{"formula": "R-3m KErS2 (0001) grown on Pmn21 AgCd2GaS4 (010)", "xc": "r2SCAN+rVV10 with HSE06 band edges", "remark": "4f levels left out", "valence offset (film less substrate) [eV]": 1.98, "conduction offset (film less substrate) [eV]": 2.96}
{"formula": "Fm-3m Xe (100) grown on Pa-3 RuTe2 (100)", "xc": "r2SCAN+rVV10 with HSE06 band edges", "valence offset (film less substrate) [eV]": -3.03, "conduction offset (film less substrate) [eV]": 3.24}
{"formula": "Pbca PdSe2(001) on Pnma CaZrO3(010)", "xc": "r2SCAN+rVV10 with HSE06 band edges", "valence offset (film less substrate) [eV]": 1.72}
{"formula": "R-3 CaPdF6 (01-12) grown on I41/amd TiO2 (101)", "xc": "r2SCAN+rVV10 with HSE06 band edges", "valence offset (film less substrate) [eV]": -1.28, "conduction offset (film less substrate) [eV]": -0.439}
{"formula": "Pnnm OsP2 (101) grown on P63/mmc CuAlO2 (10-10)", "xc": "r2SCAN+rVV10 with HSE06 band edges", "valence offset (film less substrate) [eV]": 1.74, "conduction offset (film less substrate) [eV]": -0.387}
{"formula": "Fm-3m SrTe (100) grown on F-43m NdPdBi (100)", "xc": "r2SCAN+rVV10 with HSE06 band edges", "remark": "4f levels left out", "valence offset (film less substrate) [eV]": -2.02, "conduction offset (film less substrate) [eV]": -0.0329}
{"formula": "Pm-3m CsHgF3 (100) grown on P212121 BaGeO3 (001)", "xc": "r2SCAN+rVV10 with HSE06 band edges", "valence offset (film less substrate) [eV]": 0.191, "conduction offset (film less substrate) [eV]": -2.98}
{"formula": "P-1 HfZrO4 (101) [baddeleyite (-101)] grown on Immm Sr2PdO3 (001)", "xc": "r2SCAN+rVV10 with HSE06 band edges", "valence offset (film less substrate) [eV]": -1.60, "conduction offset (film less substrate) [eV]": 1.73}
{"formula": "R-3m Tl2O(0001) on R-3m RbHoS2(0001)", "xc": "r2SCAN+rVV10 with HSE06 band edges", "remark": "4f levels left out", "valence offset (film less substrate) [eV]": -0.904, "conduction offset (film less substrate) [eV]": -3.10}
{"formula": "Fm-3m KI(100) on I-42d CuInSe2(110), fit 2", "xc": "r2SCAN+rVV10 with HSE06 band edges", "valence offset (film less substrate) [eV]": -1.46, "conduction offset (film less substrate) [eV]": 2.51}
{"formula": "Pnma LaYO3 (001) grown on Fd-3m C (110)", "xc": "r2SCAN+rVV10 with HSE06 band edges", "valence offset (film less substrate) [eV]": -2.04, "conduction offset (film less substrate) [eV]": -0.990}
{"formula": "F-43m AlP (100) grown on Fm-3m TmN (100)", "xc": "r2SCAN+rVV10 with HSE06 band edges", "remark": "4f levels left out", "valence offset (film less substrate) [eV]": 0.0223, "conduction offset (film less substrate) [eV]": 1.35}
{"formula": "P-62m SrAs(10-10) on P21/c As2Se3(010)", "xc": "r2SCAN+rVV10 with HSE06 band edges", "valence offset (film less substrate) [eV]": 0.635, "conduction offset (film less substrate) [eV]": -0.758}
{"formula": "F-43m TmNiSb (110) grown on R-3m Sr2NI (10-14)", "xc": "r2SCAN+rVV10 with HSE06 band edges", "remark": "4f levels left out", "valence offset (film less substrate) [eV]": 1.43, "conduction offset (film less substrate) [eV]": -0.988}
{"formula": "I4/mmm Ca4Bi2O (001) grown on P42/mnm FeF2 (001)", "xc": "r2SCAN+rVV10 with HSE06 band edges", "valence offset (film less substrate) [eV]": 2.30, "conduction offset (film less substrate) [eV]": -0.483}
{"formula": "Fm-3m Mg2Sn (111) grown on P42/mnm TiO2 (101)", "xc": "r2SCAN+rVV10 with HSE06 band edges", "valence offset (film less substrate) [eV]": 3.22, "conduction offset (film less substrate) [eV]": -0.111}
{"formula": "I-4 ZnIn2Se4 (100) grown on I4mm BaSrTi2O6 (110) [perovskite (100)]", "xc": "r2SCAN+rVV10 with HSE06 band edges", "valence offset (film less substrate) [eV]": -1.58, "conduction offset (film less substrate) [eV]": -3.07}
{"formula": "F-43m ZnTe(110) on Aea2 Si2CN4(100)", "xc": "r2SCAN+rVV10 with HSE06 band edges", "valence offset (film less substrate) [eV]": 1.19, "conduction offset (film less substrate) [eV]": -2.54}
{"formula": "I4/mmm BaO2 (110) grown on R-3m BaTiF6 (11-20)", "xc": "r2SCAN+rVV10 with HSE06 band edges", "valence offset (film less substrate) [eV]": 4.67, "conduction offset (film less substrate) [eV]": 1.89}
{"formula": "Cmc21 Zn2PN3 (100) grown on Pnma LaRhO3 (110)", "xc": "r2SCAN+rVV10 with HSE06 band edges", "valence offset (film less substrate) [eV]": -0.137, "conduction offset (film less substrate) [eV]": 1.93}
{"formula": "P-6m2 InSe (0001) grown on I41/amd CaCrO4 (100)", "xc": "r2SCAN+rVV10 with HSE06 band edges", "valence offset (film less substrate) [eV]": 2.81, "conduction offset (film less substrate) [eV]": 0.352}
{"formula": "P-3m1 BaMg2Bi2 (0001) grown on R-3 MgTiO3 (0001)", "xc": "r2SCAN+rVV10 with HSE06 band edges", "valence offset (film less substrate) [eV]": 5.15, "conduction offset (film less substrate) [eV]": 0.453}
{"formula": "Fm-3m LiF (100) grown on P4/nmm BiOI (001)", "xc": "r2SCAN+rVV10 with HSE06 band edges", "valence offset (film less substrate) [eV]": -2.36, "conduction offset (film less substrate) [eV]": 7.48}
{"formula": "P-3m1 SnS2 (0001) grown on Fm-3m NaI (100)", "xc": "r2SCAN+rVV10 with HSE06 band edges", "valence offset (film less substrate) [eV]": -1.21, "conduction offset (film less substrate) [eV]": -3.39}
{"formula": "Pbcn CaNb2O6(010) on F-43m ZnS(110)", "xc": "r2SCAN+rVV10 with HSE06 band edges", "valence offset (film less substrate) [eV]": -2.45, "conduction offset (film less substrate) [eV]": -0.567}
{"formula": "Pm-3m CsBr (110) grown on F-43m ZnTe (110)", "xc": "r2SCAN+rVV10 with HSE06 band edges", "valence offset (film less substrate) [eV]": -0.928, "conduction offset (film less substrate) [eV]": 2.60}
{"formula": "P-3m1 HfS2 (0001) grown on I4/mcm SrS2 (001)", "xc": "r2SCAN+rVV10 with HSE06 band edges", "valence offset (film less substrate) [eV]": -0.206, "conduction offset (film less substrate) [eV]": -0.736}
{"formula": "C2/m Al2O3 (100) grown on Pbca PdSe2 (001)", "xc": "r2SCAN+rVV10 with HSE06 band edges", "valence offset (film less substrate) [eV]": -2.63}
{"formula": "I-43d Th3P4 (100) grown on I-42d CuAlTe2 (001), coincidence cell 2", "xc": "r2SCAN+rVV10 with HSE06 band edges", "valence offset (film less substrate) [eV]": -0.337, "conduction offset (film less substrate) [eV]": -1.90}
{"formula": "P63/mmc WSe2 (0001) grown on R-3m AgScO2 (0001)", "xc": "r2SCAN+rVV10 with HSE06 band edges", "valence offset (film less substrate) [eV]": -0.321, "conduction offset (film less substrate) [eV]": -2.43}
{"formula": "Fm-3m SrTe (100) grown on P42/mnm SnO2 (100)", "xc": "r2SCAN+rVV10 with HSE06 band edges", "valence offset (film less substrate) [eV]": 2.56, "conduction offset (film less substrate) [eV]": 1.91}
{"formula": "Pnma CaTiO3(010) on Pnma CaMnO3(010)", "xc": "r2SCAN+rVV10 with HSE06 band edges", "valence offset (film less substrate) [eV]": -0.127, "conduction offset (film less substrate) [eV]": 1.89}